TmCo5Sb in Pnma / DFT (PBE) / length of lattice vector a 8.058 angstrom / unit cell dimension b 4.797 angstrom / length of lattice vector c 10.24 angstrom
wurtzite SZn, initialized in the wurtzite phase / DFT (PBEsol) / total energy with respect to the Cm structure 1.57 meV/atom
CsCuTiN2 in P-4m2 / PET-MAD-S 1.6 (machine-learned potential) / C11 170.9 GPa / C12 77.83 GPa / C13 29.88 GPa / C33 115.4 GPa / C44 -2.57 GPa
LaScO3 in P3m1, at 6 GPa / DFT (PBEsol) (remark: without LO-TO splitting) / top zone-centre optical mode 591 cm⁻¹
wurtzite BN, +0.75% biaxial strain parallel to (0001) / mBJ / hole eff. mass (directional harmonic avg.) 0.720 m_e
trigonal MgS2SeZn2 in P3m1 / optB88-vdW (remark: doubtful: it includes the strain energy of another functional's geometry) / heat of formation -1.06 eV per atom
NbFe2Al in Fm-3m, on the lattice of VFe2Al / DFT (PBEsol) / maximum atom-resolved spin moment 0.000 Bohr magnetons
Hf2Ti3N5 in R-3m, +2% uniaxial strain along [0001] / PET-OMAD-S (machine-learned potential) / volume per atom 10.2 Å^3/atom
trigonal ordered Hf0.5Zr0.5Mo2N3 in P312, +1% biaxial strain parallel to (0001) / r2SCAN meta-GGA / ε⊥ (normal to the (0001) plane) -0.521 %
trigonal AlAs2In2Sb in P3m1, at a pressure of 4 GPa / DFT (PBEsol) / length of lattice vector a 4.217 angstrom / length of lattice vector c 10.38 angstrom / density ρ 5.489 g/cc / mean nearest-neighbour distance 2.533 angstrom / smallest first-neighbour distance of indium 2.584 angstrom / maximum distance from In to its first-shell neighbors 2.741 angstrom
orthorhombic ordered PbZr0.5Ti0.5O3 in Pmm2 / HSE06 hybrid DFT / computed band gap 3.60 eV
ordered WSe1.5Te0.5, atomically thin sheet, in-plane strain: +0.8%, biaxial / WC / hole eff. mass (directional harmonic avg.) 0.445 m_e